First-principles data

[r2SCAN] AlCTaZr (P63mc, no. 186), (10-10) surface plane, slab thickness = 13.7 Å: work function = 3.9 eV
[optB88-vdW] CsSnFBr2 (P21/m), (010) surface, 6.6 Å film (remark: doubtful: the cells may differ in a second way, such as a distortion that only some of them made, so their differences needn't come from the stated change): electron affinity (EA) = 2.3 eV
[r2SCAN] tetragonal triuranium silicide, (101) surface plane, slab thickness = 9.7 Å: specific surface energy = 1.7 J/m2
[r2SCAN] Li2O4PbRb2 (C2/m, no. 12), (010) surface plane, slab thickness = 5.1 Å: average nearest-neighbour interatomic distance = 2.099 angstrom, film thickness (nucleus to nucleus) = 3.799 angstrom, minimum distance between any two atoms = 1.811 angstrom
[LDA] CsRbK2Pt2Te4 (C2) (remark: doubtful: it includes the strain energy of another functional's geometry): energy of mixing ΔE_mix (reference states: RbKPtTe2 and CsKPtTe2, both in space group Imm2) = 0.658 meV atom⁻¹
[PBEsol] thortveitite-type Ca2As2O7 (C2/m), Sn substituting for As, 1 in 6 (remark: doubtful: two programs disagree under PBEsol): ΔE_sub = 2.2 eV
[SevenNet-l3i5 (machine-learned potential)] AsBi5Y6 (C2/m, no. 12): K_0 = 54 GPa
[r²SCAN+SOC] ordered TaAs1.5P0.5 (C2/m, no. 12), Sb atom occupying an As lattice site (SbAs) (8-fold site), on 1 of 18 sublattice sites (remark: doubtful: it includes the strain energy of another functional's geometry): ΔE_sub = 1.0 eV
[PET-OMat-S (machine-learned potential)] ordered In0.6Al0.4As0.2Sb0.8 (Imm2, no. 44), neutral Sb-on-In antisite (SbIn) (site 3 of 3), pure-element reservoirs, 30-atom supercell: E_form = 1.3 eV
[r2SCAN] CrPS3Te, Mn substituting for Cr in a sheet, 1 in 6: work function = 5.0 eV
[r2SCAN] AsNbNi, slab cut parallel to the (100) plane, roughly 9 angstroms thick: work function = 4.9 eV
[HSE06] D022 titanium trialuminide, bismuth substitutional on aluminum (site 2 of 2), 1 in every 27 substituted: ΔE_sub = 1.2 eV
[r2SCAN] C5Hf5NTi (P2/m, no. 10): N(E) within ~0.4 eV of E_F = 0.152 states/eV per atom
[r²SCAN+D3(BJ)] Hf4ZrSe10 (C2/m) (remark: doubtful): electron effective mass m* = 0.50 m_e
[r2SCAN] Co3FePd3 (Imm2, no. 44), (010) surface plane, slab thickness = 8.9 Å: work function = 4.4 eV
[r2SCAN] BaBi2Zn2 (P-3m1, no. 164), In atom occupying a Zn lattice site (InZn), on 1 of 12 sublattice sites: N(E) within ~0.4 eV of E_F = 0.152 states/eV per atom
[HSEsol] CsF5Pb2 (I4/mmm, no. 139), (100) surface plane, slab thickness = 11.8 Å (remark: doubtful: the cell's symmetry or starting geometry may have kept it from a lower structure): electron affinity (EA) = 1.2 eV
[r2SCAN] trigonal silver fulminate (AgCNO): a-axis lattice constant = 15.57 angstrom, lattice constant c = 5.674 angstrom; vs experiment: a = 15.427, c = 5.726 Å (trigonal, single crystal, X-ray diffraction)
[LDA] Al3Cu4 (R3m, no. 160), Zn atom occupying an Al lattice site (ZnAl) (site 3 of 3), 8.33% Zn-doped: N(E) within ~0.4 eV of E_F = 0.290 states/eV per atom
[OFR2] CuGaLaNi (R3m, no. 160): N(E) within ~0.4 eV of E_F = 0.718 states/eV per atom
[HSE06] ordered In0.5Ga0.5As0.5Sb0.5 (Cm, no. 8): calculated highest occupied to lowest unoccupied eigenvalue gap = 0.174 eV
[EAM (force field)] AgCu (P4/nmm, no. 129), (001) surface plane, slab thickness = 14.0 Å: specific surface energy = 0.9 J/m2
[r2SCAN] Ag2BiSbSe4 (Imma): calculated E_g (direct) = 1.213 eV
[SOGGA] Nb4Pt (C2/m, no. 12), (100) surface plane, slab thickness = 6.6 Å (remark: doubtful: it includes the strain energy of another functional's geometry): specific surface energy = 3.7 J/m2
[HISS] chromium mononitride (CrN) (I4/mmm, no. 139), Cd atom occupying a Cr lattice site (CdCr), on 1 of 16 sublattice sites: net spin magnetic moment per cell = 2 μ_B, maximum local spin moment = 2.609 μ_B
[LAK] Na2AgCl3 (I4/mmm): calculated band-gap energy = 2.8 eV
[r²SCAN+SOC] ordered PbS0.4Se0.6 (Immm, no. 71): V/N = 28 A^3/atom
[PBEsol] FLi2NaTe (P4/mmm, no. 123): G_VRH = 25.36 GPa, VRH Young's modulus = 62.21 GPa, energy of mixing ΔE_mix (reference states: Na3TeF and Li3TeF, both in space group Pm-3m) = 48.62 meV atom⁻¹, Poisson's ratio (Hill) = 0.227, polycrystalline P-wave velocity = 4.437 km s⁻¹, transverse wave speed c_T in a polycrystalline solid = 2.638 km s⁻¹
[r²SCAN+SOC] TiSi4C5 (Imm2): calculated largest energy gap near the Fermi level = 1.533 eV, calculated highest occupied to lowest unoccupied eigenvalue gap = 1.533 eV
[HSE06] C2V3 (R-3c, no. 167), (0001) surface plane, slab thickness = 9.1 Å: calculated band-gap energy = 0.0 eV
[r2SCAN] Ag2HPS4 (P1, no. 1): ΔE_f = -0.3 eV atom⁻¹
[r²SCAN+D3(BJ)] ordered Hf0.6Ti0.4Se1.8Te0.2 (P3m1, no. 156): a-axis lattice constant = 3.697 angstrom, lattice constant c = 31.02 angstrom